Compound; Symmetry; Case; Method; Remark; Result
cubic perovskite BaHfS3; -; -; DFT-PBEsol; -; "density 5.630 g/cm³; mean distance to the nearest neighbour 2.682 Å; lattice constant a 4.953 Å; shortest distance from Hf to another atom 2.476 Å"
PbGe4Se3Te2; R3m; -1.2% (0001) biaxial strain; DFT (r2SCAN); -; volume 26.4 Å³/atom
Hg4MgSeTe4; I-4; uniaxial [110] strain of +1.5%; DFT (LDA); -; "energy relative to the unstrained cell 0.689 meV/atom; uniaxial stress, positive in tension 0.456 GPa"
CdB2ZrO6; R-3; -; MACE-MPA-0 (machine-learned potential); -; volume 11.4 Å³/atom
ordered CuS0.5Se0.5; P3m1; external pressure of 5 GPa; DFT-PBEsol; -; density of states within about 0.4 eV of the Fermi level 0.316 states/eV per atom
Mn2Co4GeSb; R-3m; -; rVV10; -; computed band gap 0.00 eV
LaMnAu2; P4/mmm; -; DFT-PBEsol; -; formation energy -0.32 eV/atom
ZnSiN2; P-6m2; -; DFT-PBEsol; doubtful; formation energy 0.28 eV/atom